Crystal	System	Functional	Remark	Result
free-standing (100)-oriented film of polar orthorhombic HfO₂ (Pmn21, 3 cation layers thick)	3.4 x 5.1 x 3.8 Å reference cell for hkl, uncovered surfaces	one-shot HSE06 on r2SCAN+rVV10 orbitals and geometries	not checked against measurements; it may have no barrier to the lower form; only metastable	surface energy (mean of both faces) 2.00 J/m2; relative energy with the bulk monoclinic (P21/c) phase set to zero 1752.5 meV per cation
slab model of the tetragonal ZrO₂ (101) surface (P42/nmc, free-standing, 4 cation layers)	3.6 x 3.6 x 5.2 Å reference cell for hkl, uncovered surfaces	LDA on r2SCAN+rVV10 geometries	not checked against measurements	surface energy (mean of both faces) 1.41 J/m2; relative energy with the bulk monoclinic (P21/c) phase set to zero 554.9 meV per cation; relative energy of the parent bulk polymorph, referenced to bulk monoclinic P21/c 54.7 meV per cation; absolute electrostatic potential energy difference between the vacuum regions on either side of the slab 0.00 eV
slab model of the tetragonal Hf₀.₅Zr₀.₅O₂ (112) surface (P42/nmc, free-standing, 8 cation layers)	indexed with a = 3.6 Å, b = 3.6 Å, c = 5.2 Å, Hf and Zr on alternating planes, each surface with 1 added O in peroxide form per 37 Å²	PBEsol on r2SCAN+rVV10 geometries	not checked against measurements	surface energy (mean of both faces, relative to the crystal and free O2 at 0 K) 1.35 J/m2; excess energy over the bulk monoclinic (P21/c) polymorph and free O₂ molecules at 0 K 492.6 meV per cation; relative energy of the parent bulk polymorph, referenced to bulk monoclinic P21/c 106.6 meV per cation; absolute electrostatic potential energy difference between the vacuum regions on either side of the slab 0.00 eV